We ran r2SCAN on olivine-type Mn2SiSe4 and found that its 44 component of the elastic stiffness tensor in Voigt notation is 24.0 GPa, its 55 component of the elastic stiffness tensor in Voigt notation is 22.0 GPa and its 66 component of the elastic stiffness tensor in Voigt notation is 23.9 GPa.